Calculated properties

| crystal | symmetry | method | resistivity times mean free path along worst axis [×10⁻¹⁶ Ω m²] |
|---|---|---|---|
| Hf3Si4Y2 | #14 | r2SCAN meta-GGA | 31.5 |
| YMnGa4 | Pmma | r2SCAN meta-GGA | 35.4 |